We ran PET-OMat-S (machine-learned potential) on rhombohedral Fe₃PtNi₃ (space group #160) ((0001) in-plane biaxial strain of +1.2%) and found that its energy relative to the unstrained cell is 3.304 meV/atom and its mean in-plane stress, positive in tension is 3.542 GPa. When a sheet of MoS₂ (moly disulfide) (both in-plane lattice constants changed by -0.5%) is calculated with non-SCC DFTB+LJ (tight binding), the energy relative to the unstrained cell is 1.419 meV/atom and the mean in-plane stress, positive in tension is -1.358 N/m. When cubic HfFeSe (space group #216) ([111] axis strained uniaxially by -1.2%) is calculated with rSCAN (remark: doubtful: it includes the strain energy of another functional's geometry), the energy relative to the unstrained cell is 2.878 meV/atom. We ran MACE-MPA-0 (machine-learned potential) on monoclinic ordered NiSn₀.₇₅Si₀.₂₅ (space group #6) ((010) in-plane biaxial strain of +3%) and found that its energy relative to the unstrained cell is 3.113 meV/atom and its mean in-plane stress, positive in tension is 0.896 GPa. When hexagonal Mg₅In (space group #189) (ε = +1.5% along [0001], all other strain components zero) is calculated with DFT-LDA, the energy relative to the unstrained cell is 0.989 meV/atom and the uniaxial stress, positive in tension is 0.836 GPa. When MnFePtNi5 (space group Immm) (-1% uniaxial strain along [001]) is calculated with SevenNet-0 (machine-learned potential), the energy relative to the unstrained cell is 0.429 meV/atom and the uniaxial stress, positive in tension is -1.091 GPa. When Nb4AsP3 (space group C2) (+2% biaxial strain in the (010) plane) is calculated with GGA-PBEsol, the energy relative to the unstrained cell is 14.34 meV/atom and the mean in-plane stress, positive in tension is 7.268 GPa. When rhombohedral ordered Ga₀.₅Al₁.₅O₃ (space group #146) ([0001] axis strained uniaxially by +1.5%) is calculated with GGA-PBEsol, the energy relative to the unstrained cell is 2.209 meV/atom and the uniaxial stress, positive in tension is 5.674 GPa. When a sheet of HfSe₂ (hafnium(IV) selenide) (both in-plane lattice constants changed by +1.6%) is calculated with DFT-LDA, the energy relative to the unstrained cell is 5.110 meV/atom and the mean in-plane stress, positive in tension is 1.350 N/m. We ran PET-MAD-S 1.6 (machine-learned potential) on 18H-carborundum (space group #156) ((11-20) in-plane biaxial strain of -2%) and found that its energy relative to the unstrained cell is 13.36 meV/atom and its mean in-plane stress, positive in tension is -10.60 GPa. When WMoN2 (space group Imm2) (+1% uniaxial strain along [100], other dimensions held) is calculated with r2SCAN meta-GGA, the energy relative to the unstrained cell is 1.829 meV/atom and the uniaxial stress, positive in tension is 5.776 GPa. When orthorhombic PbSe (lead monoselenide) (space group #63) ([100] axis strained uniaxially by +2.4%) is calculated with DFT-LDA, the energy relative to the unstrained cell is 2.556 meV/atom and the uniaxial stress, positive in tension is 1.335 GPa. When orthorhombic ordered W₀.₅Mo₀.₅ (space group #65) ((010) in-plane biaxial strain of -1%) is calculated with PET-OMat-S (machine-learned potential), the energy relative to the unstrained cell is 4.720 meV/atom and the mean in-plane stress, positive in tension is -4.836 GPa. When monoclinic ordered Ge₀.₄Si₀.₆ (space group #12) ((001) in-plane biaxial strain of -1.2%) is calculated with GGA-PBEsol, the energy relative to the unstrained cell is 3.122 meV/atom and the mean in-plane stress, positive in tension is -1.987 GPa. When LaYAl2O6 (space group I-42m) (-1.6% uniaxial strain along [100]) is calculated with GGA-PBEsol, the energy relative to the unstrained cell is 2.706 meV/atom and the uniaxial stress, positive in tension is -5.127 GPa. We ran MEAM (force field) on cubic CoAl₃ (space group #221) (ε = +3% along [111], all other strain components zero) and found that its energy relative to the unstrained cell is 7.567 meV/atom and its uniaxial stress, positive in tension is 5.657 GPa. When CaCO3 (space group Ama2) (-1% biaxial strain in the (001) plane) is calculated with PET-OMat-S (machine-learned potential), the energy relative to the unstrained cell is 0.799 meV/atom and the mean in-plane stress, positive in tension is -1.027 GPa. We ran PET-OMAD-S (machine-learned potential) on omega-phase titanium ((10-10) in-plane biaxial strain of +1%) and found that its energy relative to the unstrained cell is 1.980 meV/atom and its mean in-plane stress, positive in tension is 1.873 GPa. When monoclinic CdZn₅O₆ (space group #8) (biaxially strained by +2.4% in the (100) plane, cell otherwise fixed) is calculated with PET-MAD-S 1.6 (machine-learned potential), the energy relative to the unstrained cell is 12.70 meV/atom and the mean in-plane stress, positive in tension is 6.527 GPa. When Sn2CSi5 (space group Cmm2) (-3% uniaxial strain along [100]) is calculated with WC (remark: doubtful), the energy relative to the unstrained cell is 5.138 meV/atom. When 4H-zinc monosulfide (space group #186) ((0001) in-plane biaxial strain of +1.2%) is calculated with GGA-PBE, the energy relative to the unstrained cell is 2.310 meV/atom and the mean in-plane stress, positive in tension is 1.670 GPa. We ran PET-OMAD-S (machine-learned potential) on tetragonal ordered BaZr₀.₅Ti₀.₅O₃ (space group #99) ((001) in-plane biaxial strain of -1%) and found that its energy relative to the unstrained cell is 2.818 meV/atom and its mean in-plane stress, positive in tension is -3.314 GPa. When monoclinic ordered GeSe₀.₅Te₀.₅ (space group #11) (+2.4% shear, axes [010] and [100]) is calculated with rev-vdW-DF2, the energy relative to the unstrained cell is 2.414 meV/atom and the shear stress is 1.266 GPa. We ran PET-OMAD-S+D3(BJ) (machine-learned potential) on monoclinic Ge₂SiN₄ (space group #11) ((001) in-plane biaxial strain of +1.6%) and found that its energy relative to the unstrained cell is 6.676 meV/atom and its mean in-plane stress, positive in tension is 5.709 GPa. When a sheet of Sb₂S₃ (diantimony trisulfide) (both in-plane lattice constants changed by +0.8%) is calculated with GGA-PBE, the energy relative to the unstrained cell is 0.562 meV/atom and the mean in-plane stress, positive in tension is 0.336 N/m. When Sn2GeTe3 (space group P-3m1) (+3.6% shear strain between [1-100] and [0001]) is calculated with optB88-vdW, the energy relative to the unstrained cell is 5.728 meV/atom and the shear stress is 1.586 GPa. When trigonal Cu₅FeSe₆ (space group #156) ((0001) in-plane biaxial strain of -3%) is calculated with GGA-PBEsol (remark: doubtful), the energy relative to the unstrained cell is 9.647 meV/atom. We ran GGA-PBEsol on In4Ga2P3As3 (space group Cm) (-2.25% uniaxial strain along [001], other dimensions held) and found that its energy relative to the unstrained cell is 4.920 meV/atom and its uniaxial stress, positive in tension is -2.792 GPa. We ran AM05 on orthorhombic ordered Sc₀.₅Ga₀.₅BN₂ (space group #38) ([010] axis strained uniaxially by +0.5%) and found that its energy relative to the unstrained cell is 0.210 meV/atom and its uniaxial stress, positive in tension is 1.736 GPa. When rhombohedral Bi₂Te₂S (space group #166) ((0001) in-plane biaxial strain of +3.6%) is calculated with PET-OMAD-S+D3(BJ) (machine-learned potential), the energy relative to the unstrained cell is 12.62 meV/atom and the mean in-plane stress, positive in tension is 1.797 GPa. When FePtAs (space group P-62m) (-3.6% biaxial strain in the (0001) plane) is calculated with PET-OMat-S (machine-learned potential), the energy relative to the unstrained cell is 21.93 meV/atom and the mean in-plane stress, positive in tension is -4.376 GPa. When a sheet of GeS (germanium(II) sulfide) (both in-plane lattice constants changed by +0.75%) is calculated with GGA-PBE, the energy relative to the unstrained cell is 0.613 meV/atom and the mean in-plane stress, positive in tension is 0.329 N/m.